Task: estimate the r²SCAN+U+rVV10 result for Cl$_{6}$K$_{2}$MgMn (R-3m).
Answer: Weiss temperature -9.6 K

Q: What does DFT (r2SCAN) give for Ba3Mg4Au4 (Immm)?
A: The bulk modulus B$_{0}$ is 42 GPa.

Task: estimate the DFT (r2SCAN) result for Ag$_{5}$F$_{8}$Zn (I-4).
Answer: saturation magnetization 0.064 T

Task: estimate the r²SCAN+rVV10 result for LaSrTe$_{2}$ (P-3m1).
Answer: imaginary dielectric function ε$_{2}$ (interband only) at 3 eV 1.7 and imaginary dielectric function ε$_{2}$ (interband only) at 5 eV 9.1